Computed values

Task: estimate the rev-vdW-DF2 result for atomic Cl adsorbed on Si-terminated tetragonal MoSi2(112) precovered with 3.2 Cl per nm² (1.24 nm² cell) (remark: this method missed its lab check on clean surfaces).
Answer: adsorbate binding energy (negative = attractive) -3.51 eV and adsorption energy difference from the bare surface (positive if weaker) 0.27 eV

Task: estimate the r2SCAN+rVV10 result for TaF5 adsorbed on β-Si3N4(0001) with 6.0 NH2 and 6.0 NH per nm² (coverage 0.67 per nm², intact) (remark: not checked against measurements; counts from the monomer, though the vapour can be largely dimers).
Answer: electronic adsorption energy ΔE_ads, exothermic negative -1.90 eV